DFT results

r2SCAN run on pyrite-type GeN2, +0.5% (001) biaxial strain finished: electron band mass = 0.51 m₀
LDA run on C9H3Cl2NO2S (C2/c) finished: electron band mass = 5.45 m₀
WC run on bismuthyl iodide (BiOI), nanosheet, both in-plane lattice constants changed by +1.5% finished: electron band mass = 0.17 m₀
mBEEF run on Cd3Be2Se5 (Imm2) finished: electron band mass = 0.17 m₀